First-principles data

With r2SCAN molecular dynamics, we obtain for one impact of a neutral 25 eV Cl atom on restructured variant of non-crystalline Si3N4 carrying both NH and F (0° incidence, line of flight 1.77 Å from H located 0.7 Å above the top and 1.30 Å from N located at the top, surface temperature 0 K) (remark: one trajectory, not a mean; a learned potential made the glass) a maximum depth d_max of Cl below the topmost host atom (negative above it) of 0.32 angstrom, a closest approach d_min of the incident particle to any F atom of 2.61 angstrom, a closest approach d_min of the incident particle to any H atom of 1.67 angstrom, a closest approach d_min of the incident particle to any N atom of 1.66 angstrom, a closest approach d_min of the incident particle to any Si atom of 1.61 angstrom and a maximum Si recoil energy in the slab of 4.60 eV.